{"compound": "Cr1 Mo3 Ti1 Zr1", "space_group": "R3m", "method": "HISS", "remark": "without LO-TO splitting", "top zone-centre optical mode [1/cm]": 346}
{"compound": "Hf2 N1 Ti1", "space_group": "Cmmm", "method": "DFT-HSE06", "remark": "without LO-TO splitting", "top zone-centre optical mode [1/cm]": 681}
{"compound": "Ca3 Ge1 O8 Sr3", "space_group": "C2/m", "system": "(001)-plane biaxial strain: -1.5%", "method": "DFT-r2SCAN", "remark": "without LO-TO splitting", "top zone-centre optical mode [1/cm]": 566}
{"compound": "ZnSeO4", "space_group": "I41/a", "method": "r2SCAN+rVV10", "remark": "without LO-TO splitting", "top zone-centre optical mode [1/cm]": 841}
{"compound": "Cu4 Sn1", "space_group": "I4/m", "system": "(001)-plane biaxial strain: +0.8%", "method": "PET-MAD-S 1.6 (machine-learned potential)", "remark": "without LO-TO splitting", "top zone-centre optical mode [1/cm]": 188}
{"compound": "Ir1 Pt1 Sc1 Sn1", "space_group": "I-4m2", "method": "DFT-PBEsol", "remark": "without LO-TO splitting", "top zone-centre optical mode [1/cm]": 278}
{"compound": "Ga1 Ta1 V1", "space_group": "Imma", "method": "DFT-r2SCAN", "remark": "without LO-TO splitting", "top zone-centre optical mode [1/cm]": 406}
{"compound": "Al1 As2 In3 Sb2", "space_group": "P3m1", "system": "P = 4 GPa", "method": "MACE-MPA-0+D3(BJ) (machine-learned potential)", "remark": "without LO-TO splitting", "top zone-centre optical mode [1/cm]": 349}